DFT results

Task: estimate the WC result for AlCu in R-3m (on the lattice of PtCu).
Answer: mean density of states in a window of roughly ±0.2 eV centred on EF 0.342 states/eV per atom and ⟨vF⟩ 8.843 10⁵ m/s

Q: What does PBE+D3(BJ) give for trigonal SnTaS2Se2 in P3m1?
A: The mean density of states in a window of roughly ±0.2 eV centred on EF is 0.467 states/eV per atom.

Task: estimate the DFT (r2SCAN) result for a freestanding sheet of TaSnTiSe6 (in the unit cell of TiSnTaS6).
Answer: mean density of states in a window of roughly ±0.2 eV centred on EF 0.227 states/eV per atom

Task: estimate the DFT (PBEsol) result for tetragonal CuNb in P4/mmm.
Answer: mean density of states in a window of roughly ±0.2 eV centred on EF 0.836 states/eV per atom, ⟨vF⟩ 5.438 10⁵ m/s, GH 58.24 GPa, modulus of elasticity (Hill average) 157.9 GPa, elastic stiffness coefficient c11 263.1 GPa and elastic stiffness coefficient c12 142.3 GPa

Q: What does DFT (PBEsol) give for trigonal CuRhSbAs in P3m1?
A: The mean density of states in a window of roughly ±0.2 eV centred on EF is 0.605 states/eV per atom and the ⟨vF⟩ is 5.608 10⁵ m/s.

Q: What does AM05 give for orthorhombic CdRh2Ge3 in Fmm2?
A: The mean density of states in a window of roughly ±0.2 eV centred on EF is 0.428 states/eV per atom.

Q: What does DFT (PBEsol) give for cubic IrMoSi in F-43m?
A: The mean density of states in a window of roughly ±0.2 eV centred on EF is 0.720 states/eV per atom, the ⟨vF⟩ is 3.893 10⁵ m/s, the GH is 70.38 GPa, the modulus of elasticity (Hill average) is 192.1 GPa, the elastic stiffness coefficient c11 is 306.9 GPa and the elastic stiffness coefficient c12 is 202.2 GPa.

Q: What does DFT (PBEsol) give for gamma′-PdFe3N (biaxially strained by +3% in the (001) plane, cell otherwise fixed)?
A: The mean density of states in a window of roughly ±0.2 eV centred on EF is 0.867 states/eV per atom, the spin polarization P close to the Fermi level is -68.52 %, the maximum atom-resolved spin moment is 2.657 μB and the mean in-plane stress (negative in compression) is 12.80 GPa.

Q: What does DFT (PBE) give for tetragonal Ga3SbS4 in I4/mmm (ε_biax = -3% in the (001) plane) (remark: doubtful)?
A: The mean density of states in a window of roughly ±0.2 eV centred on EF is 0.429 states/eV per atom.

Q: What does PBEsol+SOC give for trigonal B2AlP2N in P3m1?
A: The mean density of states in a window of roughly ±0.2 eV centred on EF is 0.257 states/eV per atom.

Task: estimate the WC result for orthorhombic Rh2ReYSi2 in Cmmm.
Answer: mean density of states in a window of roughly ±0.2 eV centred on EF 0.692 states/eV per atom

Q: What does DFT (PBEsol) give for Sr2Ag2AsBi in P-6m2 (remark: doubtful)?
A: The mean density of states in a window of roughly ±0.2 eV centred on EF is 0.059 states/eV per atom.